LiHg3 (P63/mmc): theory against experiment

### Superconducting temperature
| source | value | notes |
|---|---|---|
| measured | 1.7 K | DO_19 |
| isotropic Eliashberg theory in PBEsol | 1.6 K | calculated |
| anisotropic Eliashberg theory in PBEsol | 1.7 K | calculated |

### Band gap
| source | value | notes |
|---|---|---|
| measured | 0 eV | DO_19, a metal, no gap |
| DFT-PBEsol | 0.00 eV | calculated |
| WC | 0.00 eV | calculated |
| vdW-DF-cx | 0.00 eV | calculated |
| optB86b-vdW | 0.00 eV | calculated |
| r2SCAN+D3(BJ) | 0.00 eV | calculated |
| DFT (LDA) | 0.00 eV | calculated |
| r2SCAN+rVV10 | 0.00 eV | calculated |
| rev-vdW-DF2 | 0.00 eV | calculated |
| LDA (VWN) | 0.00 eV | calculated |
| DFT-PBE | 0.00 eV | calculated |
| DFT-r2SCAN | 0.00 eV | calculated |

### Formation energy
| source | value | notes |
|---|---|---|
| measured | -113 kJ/mol, or -0.2928 eV/atom | formation enthalpy |
| measured | -26.8 kcal/mol, or -0.291 eV/atom | formation enthalpy |
| PET-OMAD-S (machine-learned potential) | -0.269 eV/atom | calculated |
| DFT-PBEsol | -0.266 eV/atom | calculated |
| MACE-MPA-0 (machine-learned potential) | -0.191 eV/atom | calculated |
| r2SCAN+rVV10 | -0.213 eV/atom | calculated |
| SevenNet-0 (machine-learned potential) | -0.188 eV/atom | calculated |
| DFT-r2SCAN | -0.204 eV/atom | calculated |
| DFT-PBE | -0.211 eV/atom | calculated |